A Zn atom (neighbours O at 1.94, 1.95, 2.09 and 2.26 Å; nearest metal Zn at 2.78 Å; 2.32 Å from the defect) at an O vacancy (charge +1; the missing O was bonded to 4 Zn; nearest metals Zn at 1.8 Å, Zn at 2.3 Å, Zn at 2.5 Å, Zn at 2.7 Å and Zn at 3.1 Å) in amorphous Ga-Zn-O with Ga:Zn = 1:5 was studied in HSE06 on r²SCAN geometries (remark: not checked against measurements; a learned potential made the glass; it may ionize in a larger cell; the isotropic part lacks core polarization; this form is never the stable one in HSE06), where its isotropic ⁶⁷Zn hyperfine coupling equals 14.6 MHz, its principal ⁶⁷Zn hyperfine value (smallest in size) equals 12.6 MHz, its principal ⁶⁷Zn hyperfine value (middle in size) equals 13.5 MHz and its principal ⁶⁷Zn hyperfine value (largest in size) equals 17.6 MHz.
Mn on the Si site at the Σ11 (113)[1-10] symmetric tilt grain boundary of fluorite-structured CoSi₂ (1.07 solute atoms per nm²) was studied in LDA + Landauer transport (remark: the same calculation in r2SCAN missed its lab check on pure metals' clean boundaries; what a magnetic solute adds depends strongly on the functional; may not be converged), where its specific resistance of one spin channel alone (spin up) equals 2.79 fΩ m² and its specific resistance of one spin channel alone (spin down) equals 3.52 fΩ m².
A Cl atom (in Cl2Hf; bonded to Hf; one of 2 alike) of the adsorbed product of the step O-H* + O-HfCl3* → (O)2HfCl2* + HCl (earlier: HfCl4 binds at O-H and loses Cl as HCl) on InGaZnO₄ (amorphous, 6.9 surface OH per nm²) (coverage 0.86 per nm²) was studied in PBEsol ΔSCF on r²SCAN+rVV10 geometries (remark: its lab check passed, but had no case like this; one small patch, and a learned potential made the glass; the surface is metastable, as it has a lower form; the product may have lower forms), where its core-level Cl 2p3/2 binding energy (from the vacuum level of the adsorbate-free surface, calibrated to one measured line) equals 203.51 eV.
Within r²SCAN+rVV10//rev-vdW-DF2, Mo(NH₂)(HI)I₂ on β-Mo₂N(001) with both Mo and N atoms in the terminating layer (remark: the same calculation in rev-vdW-DF2 missed its lab check; close to its periodic image, so may depend on the cell's size; some starts fell apart, so it may be short-lived) is found to have a formation energy (against Mo(s), HI(g), NH3(g) and H2(g)) of -5.54 eV.
V_O + N near the interface of a-Al₂O₃ on a-In₃GaZn₂O₈ (0.4 Å into the amorphous Al2O3 from interface 2) was studied in r²SCAN (remark: one site in one model; includes a wider rearrangement of the stack; not checked against measurements), where its binding energy (positive if bound) relative to a free N atom (charge +1 before and after) equals 3.51 eV and its binding energy (positive if bound) relative to a free N atom (charge 0 before and after) equals 4.35 eV.
Within ωB97M-V//ωB97X-D3(BJ), the gas-phase proton-transfer reaction BCl₃ + CH₃CH(CH₃)OH → BCl₂OCH(CH₃)₂ + HCl (remark: this method missed its lab check on activation energies) is found to have an activation enthalpy at 298 K (from separated reactants, singlet path) of 12.8 kJ/mol.
Within rev-vdW-DF2, SiCl₄/IrSi(011), Si-terminated, axes b < a < c (remark: this method missed its lab check) is found to have an adsorption energy (negative if bound) of -0.44 eV and a formation energy (against HCl(g), SiH4(g) and H2(g)) of -3.59 eV.
the gas-phase dissociative electron attachment e⁻ + Zn(OH)(Me-amd) → Zn(OH) + Me-amd⁻ (Me-amd: N,N'-dimethylacetamidinato) was studied in PBE0-D3(BJ)//ωB97X-D3(BJ) (remark: not checked against measurements), where its thermochemical threshold energy at 0 K equals 1.93 eV.